Calculated properties

Calculations on the nearest metal to an H on metal at interstitial H (charge -1) in amorphous InGaZnO4 generated with a cooling rate of 3 K/ps with HSE06 on r2SCAN geometries (remark: such values missed their lab check, which had only other elements; a learned potential made the glass; most sites include a lasting rearrangement of the glass; most sites probably have a lower form) yield an absolute value of C_Q(¹¹⁵In), averaged over 7 In-occupied sites of 293 MHz, a ¹¹⁵In nuclear quadrupole coupling constant C_Q (absolute value, minimum over 7 indium sites) of 107 MHz, a largest absolute ¹¹⁵In quadrupole coupling constant C_Q among 7 sites where the atom is In of 491 MHz and a 1σ spread in the magnitude of C_Q(¹¹⁵In) across 7 In sites of 137 MHz.